Task: estimate the r2SCAN result for rhombohedral aluminum carbide (space group R-3m) (-1.5% uniaxial strain along [1-100]).
Answer: lowest Γ-point phonon frequency excluding acoustic modes (imaginary reported as negative) 177.9 cm-1, directionally averaged lattice thermal conductivity κL at 300 K 30.45 W m-1 K-1, 300 K lattice thermal conductivity (LTC) transverse to the c axis 31.60 W m-1 K-1, lattice contribution to the c-axis thermal conductivity at 300 K 28.15 W m-1 K-1 and lattice thermal conductivity (κxx + κyy + κzz)/3 at 300 K with one isotope per element 30.50 W m-1 K-1

Task: estimate the PBEsol result for Ca3Mg2Cu2P4 (space group P-3m1).
Answer: lowest Γ-point phonon frequency excluding acoustic modes (imaginary reported as negative) 76.80 cm-1

Q: What does SevenNet-0 (machine-learned potential) give for SrAuGe3 (space group I4mm)?
A: The lowest Γ-point phonon frequency excluding acoustic modes (imaginary reported as negative) is 36.52 cm-1.

Q: What does HSE06 give for zinc germanium nitride (space group P63/mmc)?
A: The lowest Γ-point phonon frequency excluding acoustic modes (imaginary reported as negative) is -83.84 cm-1.

Task: estimate the HSE06 result for Y2CuZnAs2O2 (space group P-4m2) (+2.4% biaxial strain in the (110) plane, other dimensions held).
Answer: lowest Γ-point phonon frequency excluding acoustic modes (imaginary reported as negative) 36.93 cm-1

Q: What does BEEF-vdW give for HgAlTeI (space group P3m1)?
A: The lowest Γ-point phonon frequency excluding acoustic modes (imaginary reported as negative) is 10.03 cm-1.

Task: estimate the PBEsol result for Be2Zn2SeS3 (space group C2).
Answer: lowest Γ-point phonon frequency excluding acoustic modes (imaginary reported as negative) 103.8 cm-1, direction-averaged optical dielectric constant 6.031 and long-wavelength refractive index n∞ averaged over polarisation directions 2.456

Task: estimate the HSE06 result for V6N (space group P-31m).
Answer: lowest Γ-point phonon frequency excluding acoustic modes (imaginary reported as negative) -225.3 cm-1

Task: estimate the PBEsol result for Mg3Zn3SnO8 (space group C2/m) (on the lattice of Mg3Zn3GeO8).
Answer: lowest Γ-point phonon frequency excluding acoustic modes (imaginary reported as negative) 87.87 cm-1, direction-averaged optical dielectric constant 4.048 and long-wavelength refractive index n∞ averaged over polarisation directions 2.012

Task: estimate the MACE-MPA-0 (machine-learned potential) result for Ba2Au4ZnGaIn2 (space group C222).
Answer: lowest Γ-point phonon frequency excluding acoustic modes (imaginary reported as negative) 25.17 cm-1

Q: What does SevenNet-0+D3(BJ) (machine-learned potential) give for In2Bi2Se5 (space group P-3m1) (-3% biaxial strain in the (0001) plane)?
A: The lowest Γ-point phonon frequency excluding acoustic modes (imaginary reported as negative) is 21.17 cm-1.

Q: What does PET-OMAD-S (machine-learned potential) give for CsScSe2 (space group C2/c)?
A: The lowest Γ-point phonon frequency excluding acoustic modes (imaginary reported as negative) is 10.70 cm-1.